Simulation summary

L12 Pt3Sn, biaxial ε_∥ = -0.5%, (111) plane
functional: HISS+SOC
lowest optical phonon frequency at Γ (imaginary shown as negative): 98.50 cm^-1

ScCo2Sn in Fm-3m, #225, biaxial ε_∥ = -1.5%, (001) plane
functional: HSE06
remark: doubtful
energy relative to the unstrained structure: 4.141 meV per atom
⟨σ_∥⟩ (tension positive): -2.681 GPa

CsGaSe2 in C2/c
functional: LDA
hole eff. mass (directional harmonic avg.): 1.047 m0

Ba2ZnIn in P4/mmm, #123
functional: mBEEF
E_f: -0.3 eV atom⁻¹

GeSiCSn in R3m, #160
functional: LDA
E_f: 0.4 eV atom⁻¹

Zr3TiC in Pm-3m, #221
functional: SevenNet-l3i5 (machine-learned potential)
remark: without LO-TO splitting
ω_max(Γ): 403 cm^-1

In3BP3Sb in Amm2, #38
functional: HSEsol+SOC
calculated smallest direct gap: 0.808 eV

Ca3NF3 in Pm-3m, #221
functional: PBEsol
bulk modulus: 81 GPa

TaHfCN in R3m, #160
functional: r²SCAN
DOS within ~0.2 eV of E_F: 0.287 states/eV per atom
mean Fermi speed: 7.825 10⁵ m/s
intraband plasma frequency ω_p (isotropic average): 6.944 eV
unscreened plasma energy in the basal plane: 7.623 eV
c-axis unscreened plasma energy: 5.334 eV
direction-averaged ρλ: 9.115 10⁻¹⁶ Ω m²

ordered MgAs0.5P3.5 in P1, #1, biaxial ε_∥ = +1%, (001) plane
functional: HSE06
lowest optical phonon frequency at Γ (imaginary shown as negative): 106.3 cm^-1

La2ZnGe in Fm-3m, #225
functional: HSE06
average volume per atom: 26 Å3/atom

ordered AlAs0.5Sb0.5 in R3m, #160, +2% uniaxial strain parallel to [0001]
functional: MVS
calculated VBM–CBM gap: 1.4 eV

Mo2IrSi3 in P4/mmm, #123
functional: r²SCAN
remark: without LO-TO splitting
ω_max(Γ): 369 cm^-1

ScNbO4 in Cmc21, #36, biaxial ε_∥ = +0.8%, (001) plane
functional: r²SCAN
energy relative to the unstrained structure: 1.386 meV per atom
⟨σ_∥⟩ (tension positive): 2.166 GPa

KSrP in R-3m, #166
functional: PBEsol
calculated smallest direct gap: 0.837 eV

TiZrMo4 in F-43m
functional: HSE06
lowest optical phonon frequency at Γ (imaginary shown as negative): 186.3 cm^-1

BaMgAlSn2 in I-4m2, #119, shear strain of +1.5% between the [001] and [100] directions
functional: TASK
DOS within ~0.2 eV of E_F: 0.348 states/eV per atom

Cs2K2OIBr in I4mm, #107
functional: r2SCAN+D3(BJ)-ATM
calculated smallest direct gap: 1.874 eV

SO3 in P21/c
functional: r2SCAN+D3(BJ)
remark: without LO-TO splitting
ω_max(Γ): 1527 cm^-1

GaAl4As5 in I-4m2
functional: r²SCAN
bulk modulus: 76 GPa

Ca2PtAuP2 in P-6m2, #187, biaxial ε_∥ = +3%, (001) plane
functional: SevenNet-0 (machine-learned potential)
average volume per atom: 21 Å3/atom

BaIrCuZn in R3m, #160
functional: r²SCAN
elastic tensor component C13: 24.77 GPa
elastic tensor component C33: 105.2 GPa
elastic tensor component C44: 10.83 GPa
ν (Hill average): 0.340
polycrystalline longitudinal sound velocity: 3.512 km/s
transverse sound velocity v_t of the polycrystalline aggregate: 1.727 km/s

Sr4YSc7O16 in Pm, #6
functional: r²SCAN
static dielectric constant κ: 19

Mo2RuIr5Al4 in I4/mmm, #139
functional: PBEsol
remark: doubtful
MoIr3Al2–MoRu3Al2 mixing energy (P4/mmm endmembers as reference): -15.65 meV per atom

ordered In2.5Ga0.5AsBi2 in C2, #5
functional: rVV10
remark: doubtful: it includes the strain energy of another functional's geometry
E_f: 0.0 eV atom⁻¹

ordered Sn0.25Si0.75 in P-3m1, #164
functional: PBEsol
lowest optical phonon frequency at Γ (imaginary shown as negative): 45.55 cm^-1
κ_l,avg (300 K): 40.30 W/mK
lattice contribution to the thermal conductivity normal to the c axis at 300 K: 46.71 W/mK
c-axis κ_lat at 300 K: 27.48 W/mK
lattice thermal conductivity (κ_xx + κ_yy + κ_zz)/3 at 300 K with one isotope per element: 44.72 W/mK

Sr2Cu2MgO2Se2 in I4/mmm, #139
functional: PBEsol
remark: without LO-TO splitting
ω_max(Γ): 561 cm^-1

BeZn3S2TeSe in Amm2, #38
functional: PBEsol
average ε_∞: 6.935
long-wavelength refractive index n_∞ averaged over polarisation directions: 2.634

Li2PdH6 in Fm-3m, #225
functional: r²SCAN
static dielectric constant κ: 12

Zr2P2S in I4/mmm, #139
functional: mTASK
DOS within ~0.2 eV of E_F: 0.143 states/eV per atom

Mg2Zn2OTe3 in Cm
functional: MACE-MPA-0 (machine-learned potential)
lowest optical phonon frequency at Γ (imaginary shown as negative): -156.7 cm^-1

AuInTe2 in I-42d
functional: PBEsol+D3
average volume per atom: 32 Å3/atom